Computed values

Formula; Symmetry; Functional; Remark; Result
Mn6O5F7; P1; DFT-HSE06; -; calculated minimum vertical gap between the valence and conduction bands 2.00 eV
triclinic Er(IO3)3·2H2O; P-1, triclinic; DFT-HSE06; 4f levels left out; "calculated minimum vertical gap between the valence and conduction bands 5.23 eV; calculated Eg (with SOC) 5.13 eV; calculated minimum direct band gap with spin-orbit coupling 5.17 eV"
orthorhombic copper manganite; Imma, orthorhombic; r2SCAN+U; -; "nearest-neighbour Mn–O distance 1.94 Å; nearest-neighbour Cu–O distance 1.98 Å"
Hf2TiInN; P4/mmm; DFT-r2SCAN; -; "magnitude of CQ(Ti) 54.8 MHz; max. NQR freq. (Ti) 11.7 MHz; electric field gradient Vzz at In -2.30 ×10²¹ V/m²; ηQ(In) 0.00; magnitude of CQ(In) 42.9 MHz; max. NQR freq. (In) 7.14 MHz"
rhombohedral Li2PbMnF6; R3, rhombohedral; r2SCAN+U; -; "me* (∥ ab) 1.1 m_0; electron effective mass along c 0.56 m_0"
tetragonal SrIr2Zn2B; P4/mmm, tetragonal; DFT-r2SCAN; -; mean imaginary part of the interband dielectric function from 800 to 2500 nm 11
triclinic K3NS2O6·H2O; P-1, triclinic; r2SCAN shifted to the HSE06 gap; -; "refractive index (589 nm, 48° from c) 1.55; refractive index (589 nm, 42° from c) 1.57; RI at 589 nm (vibration direction 17° from b) 1.58"
tetragonal Sr2NiSn8; P4/mmm, tetragonal; DFT-r2SCAN; -; "spectral extent of optical hyperbolicity 0.00 eV; mean imaginary part of the interband dielectric function from 800 to 2500 nm 82"